Calculated properties

Compound	Symmetry	Functional	Remark	Highest zone-center phonon [cm⁻¹]
ScBi2S4Cl	C2/m, no. 12	PET-OMat-S (machine-learned potential)	without LO-TO splitting	298
WMoCr	P3m1	PBEsol	without LO-TO splitting	279
ordered Cd0.6Zn0.4Se0.2Te0.8	I-4m2, no. 119	Stillinger-Weber (force field)	without LO-TO splitting	294
YPt5Al2	I4/mmm, no. 139	PBEsol	without LO-TO splitting	354